Simulation summary

With r2SCAN on PBEsol geometries, we obtain for randomly distributed O interstitials in titanium silicide TiSi2 (Fddd, no. 70) (concentration of 11.9 per 100 host sites) (remark: the interstitials may not be on their most stable site; not fully relaxed) an approximate percentage of the projected density of states at EF on Ti atoms of 80 %, an approximate percentage of the projected density of states at EF on Si atoms of 16 % and an approximate percentage of the projected density of states at EF on O atoms of 4 %. Calculations on Ru randomly substituted for Al in Ru-Al compound Ru2Al3 (I4/mmm, no. 139) (c = 3.0/100 per lattice site, or 5% relative to Al sites only) with r2SCAN on PBEsol geometries (remark: run without spin, though such a defect may be magnetic) yield an approximate percentage of the projected density of states at EF on Al atoms of 5 % and an approximate percentage of the projected density of states at EF on Ru atoms of 95 %.